Q: What does MACE-MPA-0 (machine-learned potential) give for KBi2NbO6 (space group R3)?
A: The formation enthalpy is -1.94 eV/atom.

Task: estimate the SCAN+rVV10 result for Ba5Zn6 (space group No. 187).
Answer: formation enthalpy -0.18 eV/atom

Task: estimate the DFT-HSE06 result for Ti3Ir2NiIn2Si (space group No. 40) (remark: doubtful: it includes the strain energy of another functional's geometry).
Answer: formation enthalpy -0.69 eV/atom

Task: estimate the DFT (LDA) result for C6H2Cl2N2O (space group No. 19) (remark: doubtful: it includes the strain energy of another functional's geometry).
Answer: formation enthalpy -0.01 eV/atom

Task: estimate the SevenNet-0 (machine-learned potential) result for Cu2ZnPbSe4 (space group No. 121).
Answer: formation enthalpy -0.34 eV/atom

Task: estimate the r2SCAN+D3(BJ) result for Ta2WS4Te2 (space group P3m1).
Answer: formation enthalpy -0.84 eV/atom

Task: estimate the DFT-r2SCAN result for Ir3AgCu2 (space group No. 156).
Answer: formation enthalpy 0.16 eV/atom

Q: What does DFT (LDA) give for Pd3TeSe5 (space group No. 146) (remark: doubtful: it includes the strain energy of another functional's geometry)?
A: The formation enthalpy is -0.34 eV/atom.